Computed values

When a S-for-N substitution (S(N)) in wurtzite aluminum nitride (#186) (charge 0, spin 1/2, about Cs symmetry, nucleus: Al with 3 N at 1.88 to 1.89 Å and 1 S at 2.31 Å, with the most spin) is calculated with r2SCAN on HSE06 geometries, the quadrupole coupling eQVzz/h of ²⁷Al is 5.05 MHz and the net spin on the atom (in its Voronoi cell) is 0.273 electrons.